Computed values

wurtzite GaN in P63mc, interstitial O, charge +1, 1 unpaired electron
functional: DFT-HSE06
remark: from a small supercell, whose images affect the defect strongly
shortest O–N interatomic distance: 1.34 angstrom
spring constant for stretching between oxygen and the closest nitrogen atom: 40.1 eV/Å²
shortest O–Ga interatomic distance: 1.93 angstrom
spring constant for stretching between oxygen and the closest gallium atom: 6.2 eV/Å²
distance between O and its 2nd closest neighboring Ga atom: 1.94 angstrom
radial O–Ga force constant kr (2nd closest neighbouring Ga atom): 5.8 eV/Å²

wurtzite AlN in P63mc, interstitial O, charge +1, 1 unpaired electron
functional: DFT-HSE06
distance between O and its 2nd closest neighboring N atom: 2.50 angstrom
radial O–N force constant kr (2nd closest neighbouring N atom): 3.8 eV/Å²